Compound	Space group	Case	Method	Theoretical band gap [eV]
Cs2KCuF6 double perovskite	-	-2.4% (111) biaxial strain, out-of-plane dimension fixed	HSE12	5.11
WMoTaC3	P-6	-	BLYP	0.00
TiPtSi	F-43m	-0.5% equibiaxial strain in (001)	HLE17	0.82
AgZnGa6	P4/mmm	constrained to the MgZnGa6 lattice	WC	0.00